DFT-PBEsol predicts that scheelite SrWO₄ (I4₁/a, #88) (under +1.5% shear between [001] and [100]) has a strain energy per atom of 0.328 meV atom⁻¹ and a shearing stress (τ) of 0.468 GPa.